First-principles data

Calculations on GeScBiTe4 [Cccm] with HSE06 hybrid DFT (remark: doubtful: it includes the strain energy of another functional's geometry) yield a total energy with respect to the I-4m2-ordered phase of -15.45 meV/atom.
Calculations on In<sub>2</sub>AlSb<sub>3</sub> [C222] with PBE0 (remark: doubtful: it includes the strain energy of another functional's geometry) yield a total energy with respect to the I-4m2-ordered phase of -2.903 meV/atom.
Calculations on SrAl<sub>3</sub>Ga [Cmme] with r2SCAN meta-GGA (remark: doubtful: it includes the strain energy of another functional's geometry) yield a total energy with respect to the I-4m2-ordered phase of -3.378 meV/atom.
With DFT-LDA, we obtain for Al3PAs2 [C222] (remark: doubtful: it includes the strain energy of another functional's geometry) a total energy with respect to the I-4m2-ordered phase of -0.549 meV/atom.